zinc-blende ZnSe (space group F$\bar{4}$3m), Zn$_{\mathrm{Se}}$ center / r2SCAN with HSE06 band edges / 300 K emission peak width (FWHM) for capture of a VBM hole by the +1 charge state 0.40 eV
cubic Sn$_{3}$PbTe$_{4}$ (space group Pm$\bar{3}$m), (110)-oriented surface, terminated by a half-occupied layer of Sn$_{2}$Te$_{2}$ over PbSnTe$_{2}$ / r2SCAN+rVV10 / out-of-plane displacement of outer tin atoms (positive away from the slab centre) -0.31 Å / out-of-plane displacement of outer tellurium atoms (positive away from the slab centre) 0.03 Å
In2SnTe (space group I-42d), (101) surface, ending in half a plane of In over Te, from the bulk band edges / HSE06 / IP 4.75 eV
(Ag$_{0.875}$Cu$_{0.125}$)$_{2}$ZnSiS$_{4}$ (space group Pc), substitutionally disordered alloy / r2SCAN / formation energy -0.62 eV/atom